With ωB97M-V/SMD//B3LYP-D4 with no outer waters, we obtain for [Cd(H2O)7]2+ in water (capped trigonal prismatic, singlet) a lowest Wiberg bond order from Cd to water of 0.08 and a highest Wiberg bond order from Cd to water of 0.10.